{"compound": "c-BN", "system": "As interstitial (As_i), N_defect = 1e20 cm^-3, charge state -1, free-carrier scattering omitted", "method": "PBEsol (partly with r2SCAN force constants) + T-matrix and Boltzmann transport", "remark": "the same calculation in r2SCAN missed its lab check on dopants that give free carriers; the defect's scattering is probably a little low; from a small supercell, whose images affect the defect strongly", "lattice thermal conductivity suppression (1 − κ_L/κ_L,0) at 300 K [%]": 71, "excess thermal resistivity at 300 K [m K/kW]": 2.8}
{"compound": "gaseous C6H5I", "system": "name: iodobenzene", "method": "binary-encounter-Bethe (BEB) theory on Hartree-Fock orbitals with an ωB97M-V threshold", "remark": "not checked against measurements", "Maxwellian-averaged ionization rate coefficient at an electron temperature of 2 eV [m³/s]": 7.5e-16, "Maxwellian-averaged ionization rate coefficient at an electron temperature of 3 eV [m³/s]": 5.2e-15, "Maxwellian-averaged ionization rate coefficient at an electron temperature of 5 eV [m³/s]": 2.9e-14, "Maxwellian-averaged ionization rate coefficient at an electron temperature of 10 eV [m³/s]": 1.3e-13}
{"compound": "low-density a-InGaZnO4 model with ρ = 4.75 g·cm⁻³", "system": "24 Zn atoms, defect-free quenched configuration #4", "method": "LAK on r2SCAN geometries", "remark": "such values missed their lab check; a learned potential made the glass", "absolute zinc-67 quadrupolar coupling C_Q averaged over all zinc atoms [MHz]": 27.4, "mean absolute ⁶⁷Zn quadrupolar coupling constant C_Q over the 22 sites coordinated by 4 O atoms [MHz]": 25.4}
{"compound": "clean, unfunctionalized surface of amorphous HfO2", "system": "reaction MoOCl4 → MoOCl3* + Cl*, 1.19 nm² supercell", "method": "HSE06-D3(BJ)//r2SCAN+rVV10", "remark": "not checked against measurements; one patch of a glass that a learned potential made; other bonds change too", "E(adsorbed products) − E(separated reactants) [eV]": -3.69}
{"compound": "wurtzite GaN", "space_group": "P63mc", "system": "Si on N's site, charge -1, C3v symmetry, local vibrational mode: the 2nd highest of 2, in a phonon gap", "method": "DFT (r2SCAN)", "remark": "its lab check passed, but had no case like this", "harmonic vibrational wavenumber [cm-1]": 517, "ω_harm (defect ²⁸Si → ³⁰Si) [cm-1]": 506}
{"compound": "Si", "system": "vanadium interstitial, charge 0, spin 5/2, about Td symmetry, nucleus: Si with 4 Si at 2.35 to 2.40 Å and 1 V at 2.72 Å, 2.72 Å from the atom with the most spin, mean of 6 alike", "method": "hybrid DFT (HSE06)", "remark": "the ground state is unsure; rough, as it's sensitive to the k-mesh; the isotropic part lacks core polarization", "eigenvalue of A(²⁹Si) closest to zero [MHz]": 3.74, "median-magnitude eigenvalue of A(²⁹Si) [MHz]": 7.94, "silicon-29 hyperfine interaction along the principal axis of strongest coupling [MHz]": 8.70}
{"compound": "amorphous Al2O3 with 7.2 OH per nm²", "system": "Mo(CO)6 adsorbed on a full inhibitor layer of trichloro(propyl)silane (bound by Si(nPr)Cl3 + H* → SiC3H7Cl2* + HCl; 2.7 per nm²), less one molecule per cell,, 1.11 nm² cell", "method": "transition-state theory on ωB97M-V//r2SCAN+rVV10", "remark": "not checked against measurements; one patch of a glass that a learned potential made; the slab has a lower form; with estimated vibrations", "molecular desorption activation energy from the local Arrhenius slope at 250 °C [eV]": 0.78, "base-10 logarithm of the rate constant for desorption of the intact molecule in s⁻¹ at 150 °C": 7.1, "base-10 logarithm of the rate constant for desorption of the intact molecule in s⁻¹ at 250 °C": 8.9, "base-10 logarithm of the rate constant for desorption of the intact molecule in s⁻¹ at 350 °C": 10.1}
{"compound": "Si3Ge (P-4m2) containing 1.5×10²¹ Te atoms/cm³ in place of 4.17% of the Si atoms", "system": "ordered alloy, periodic array of neutral dopants, site beside 2 Si and 2 Ge, at the undoped r2SCAN lattice, site symmetry mm2, no spin-orbit coupling", "method": "LAK on r2SCAN geometries", "remark": "the same calculation in HSE06 missed its lab check; another form is close in energy, and other methods may prefer it", "calculated bandgap shift upon doping, measured between the host-like band edges [eV]": 0.010}
{"compound": "isolated Ar⁰–Hf⁰ atom pair", "system": "state: lowest found, energy reference: free atoms", "method": "scalar-relativistic r2SCAN", "remark": "not checked against measurements", "energy relative to the separated atoms at R = 0.7 Å [eV]": 563.9, "energy relative to the separated atoms at R = 0.8 Å [eV]": 346.3, "energy relative to the separated atoms at R = 0.9 Å [eV]": 216.7}
{"compound": "gaseous Mo(CO)2(NH3)⁺", "system": "quartet, cation of: amminedicarbonylmolybdenum", "method": "ωB97X-D3(BJ)", "remark": "a ground state's spin is unsure", "shortest center-to-ligand Mo-C distance [Å]": 1.995, "longest Mo–C distance from the central atom to a ligand [Å]": 2.062, "Mo–N interatomic distance [Å]": 2.282, "θ(C–Mo–C) [deg]": 87, "smallest C–Mo–N valence angle [deg]": 99, "maximum C–Mo–N valence angle [deg]": 174}
{"compound": "an interstitial O2 molecule in amorphous Ga2O3", "system": "at a site beside a void where it rests at charge 0 as a triplet O2 molecule, with O bonded to no metal, and O bonded to no metal", "method": "HSE06 (relaxed in HSE06)", "remark": "a learned potential made the glass; not checked against measurements, and a related check on crystals missed; one site in one model", "(-2/0) charge transition level below the CBM [eV]": 1.16, "(-1/0) charge transition level below the CBM [eV]": 1.18, "(-2/-1) charge transition level below the CBM [eV]": 1.14}
{"compound": "a-In–Ga–Zn–O with cation ratio In:Ga:Zn = 2:2:1", "system": "Ga atom (bonded to 4 O at 1.84 to 1.89 Å), defect-free quenched configuration #8", "method": "LAK on r2SCAN geometries", "remark": "such values missed their lab check; a learned potential made the glass; the sign means little, as η is near 1", "NQCC C_Q for Ga-71 [MHz]": 16.1}
{"compound": "Au on Se's site in free-standing monolayer 2H-WSe2", "method": "rev-vdW-DF2", "remark": "not checked against measurements", "formation energy when neutral (from fcc Au and solid Se) [eV]": 3.21}
{"compound": "tetragonal Al5Ni2Zr", "space_group": "I4/mmm", "method": "hybrid DFT (HSE06)", "remark": "not checked against measurements", "resistivity–mean free path product for transport along a, constant-λ approximation [×10⁻¹⁶ Ω m²]": 13.5, "ρ₀λ product along c (constant mean free path approximation) [×10⁻¹⁶ Ω m²]": 30.8, "product of bulk resistivity and electron mean free path, averaged over current directions, with constant mean free path [×10⁻¹⁶ Ω m²]": 16.6}
{"compound": "rock salt AlN with Ca on 8.33% of the cation sites and Ge on 8.33% of the cation sites", "system": "stress-free, one quasi-random Al40Ca4Ge4N48 cell", "method": "r2SCAN+rVV10", "effective CN of Al": 5.8, "mean bond length around Al [Å]": 2.039, "effective CN of Ge": 5.8, "mean bond length around Ge [Å]": 2.020, "effective CN of Ca": 6.0, "mean bond length around Ca [Å]": 2.232}
{"compound": "gas-phase dissociative ionization e⁻ + HfCl(OEt) → HfCl + OEt⁺ (rearranged) + 2 e⁻", "method": "B2GP-PLYP-D3(BJ)//ωB97X-D3(BJ)", "remark": "not checked against measurements; the spin-orbit correction may lower a closed shell slightly too much; spin-contaminated", "thermochemical reaction threshold ΔE(0 K) [eV]": 11.81}
{"compound": "stepped 4H-SiC(000-1) surface with bilayer steps, H-terminated except at the reaction site", "system": "reaction SiCl2(g) → SiCl2* (addition to dangling bonds; the Si atom bridges the two sites) at an atom of a step's edge and a top atom bonded to it (bare Si and bare C), 2.62 nm² surface cell", "method": "HSE06-D3(BJ)//r2SCAN+rVV10", "remark": "not checked against measurements; one of the step's bonds has already formed", "adsorption energy prior to reaction, negative for binding [eV]": -2.06}
{"compound": "stack of MoS2, WS2 and WS2 (bottom to top) in AbA BcB CaC stacking", "system": "registry given bottom first, anions in caps, strained to a shared lattice constant a", "method": "r2SCAN+rVV10", "remark": "not checked against measurements", "sheet density of electrons donated by layer 1 to layer 2 above [×10¹² cm⁻²]": 0.67, "sheet density of electrons donated by layer 2 to layer 3 above [×10¹² cm⁻²]": 1.70}
{"compound": "clean monoclinic ZrO2(-111) slab", "system": "Cl atom (bonded to Zr of the surface) of reacted Si2Cl6 (split into Cl4Si2 (on O and Zr) and 2 × Cl (on Zr)), coverage = 0.75/nm2", "method": "r2SCAN on r2SCAN+rVV10 geometries", "remark": "other products may be lower", "Cl Bader charge (ground state) [e]": -0.72, "net Bader charge of the core-ionized chlorine atom, core-hole charge included [e]": 0.02, "Bader electron gain ΔN of the adsorbate in response to core ionization (overestimates the transferred charge)": 0.21}
{"compound": "amorphous Si3N4 with 4.3×10¹⁴ cm⁻² NH2 and 4.3×10¹⁴ cm⁻² NH", "system": "MoO2Br2 adsorbed on a full inhibitor layer of acetylacetone (enol) (bound by Hacac + NH2* → C5H7O2* + NH3; 3.4 per nm²), 1.16 nm² supercell", "method": "r2SCAN+rVV10", "remark": "not checked against measurements; one patch of a glass that a learned potential made; the slab has a lower form", "molecular adsorption energy (negative if bound) [eV]": -1.00}
{"compound": "the reaction CO* → C* + O* on Si-terminated CoSi2(111) precovered with 16.1 Si per nm²", "system": "1.12 nm² cell", "method": "RPBE//rev-vdW-DF2", "remark": "the surface itself rearranges", "reverse reaction barrier with respect to separately adsorbed products [eV]": 1.36}
{"compound": "bare W(110)", "system": "reaction HfCl4 → HfCl3* + Cl* at a full inhibitor layer of tris(dimethylamino)(methyl)silane (bound by SiMe(NMe2)3 → SiC5H15N2* + C2H6N*; 1.3 per nm²), 1.48 nm² cell, gas at 10 Pa", "method": "transition-state theory on rev-vdW-DF2//r2SCAN+rVV10", "remark": "not checked against measurements; a higher saddle may lie on the way; a product has no bond to the surface, and might desorb; from a constrained structure, not a true saddle; other bonds change too; the inhibitors move aside, over an unknown barrier; the top may be a constrained point on the way into the layer; with estimated vibrations", "common logarithm of the rate coefficient for the reverse process (per second) at 250 °C": -3.4}
{"compound": "zinc-blende InAs", "space_group": "F-43m", "system": "vacancy on In's site, charge -3, no free-carrier scattering, 1e20 defects/cm³", "method": "HSE06 (partly with r2SCAN force constants) + T-matrix and Boltzmann transport", "remark": "the same calculation in r2SCAN missed its lab check on dopants that give free carriers; the defect's scattering is probably a little low; from a small supercell, whose images affect the defect strongly; a lower structure may have been missed; this charge state may not be the stable one", "lattice thermal conductivity suppression (1 − κ_L/κ_L,0) at 300 K [%]": 66, "excess thermal resistivity at 300 K [m K/kW]": 70}
{"compound": "gaseous TiCp", "system": "name: (cyclopentadienyl)titanium", "method": "binary-encounter-Bethe (BEB) theory on Hartree-Fock orbitals with an ωB97M-V threshold", "remark": "not checked against measurements; Hartree-Fock's electronic state may differ from DFT's; a ground state's spin is unsure", "total cross section for ionization by electron impact at 50 eV [Å²]": 14.8, "total cross section for ionization by electron impact at 70 eV [Å²]": 15.2, "total cross section for ionization by electron impact at 100 eV [Å²]": 14.5, "total cross section for ionization by electron impact at 200 eV [Å²]": 11.3, "total cross section for ionization by electron impact at 500 eV [Å²]": 6.64, "total cross section for ionization by electron impact at 1000 eV [Å²]": 4.03}